When the (100) facet of chromium ruthenium oxide Cr3RuO6 (C2, no. 5) is calculated with r2SCAN, the E_surf is 1.77 J/m2.